Computed values

TiNbVW [F-43m] was studied in HSE06, where its energy of formation equals 0.08 eV per atom.